We ran HSE06 on a near-interface V_Si at SiO₂/4H-SiC(112̄0) (interface 1, 2.3 Å deep in SiC (4H polytype), site with C coordination number 4) (remark: one site in one model; the defect moves or rebonds away from this site; a broken-symmetry spin state; this method missed its lab check) and found that its effective correlation energy U (charge -1) is 0.47 eV.
When H_i near the a-Al₂O₃/a-Si₃N₄ interface (host a-Si₃N₄, depth from interface 2: 2.3 Å, bonded neighbors: 1 N at q = +1, 1 Al and 1 Si at q = -1) is calculated with r2SCAN (remark: one site in one model; the H stays a proton, with its electrons on the stack's own atoms; its depth differs with its charge; the same calculation in HSE06 missed its lab check), the effective correlation energy U (charge 0) is -3.49 eV.